First-principles data

| Compound | Space group | Case | Theory | V/N [A^3/atom] |
|---|---|---|---|---|
| In₂Cu₃Ni | P3̄m1, #164 | +1.2% isotropic strain within the (101̄0) plane | GGA-PBEsol | 14.3 |
| GaNiTa | F4̄3m, #216 | -1% isotropic strain within the (001) plane | PET-OMat-S (machine-learned potential) | 15.6 |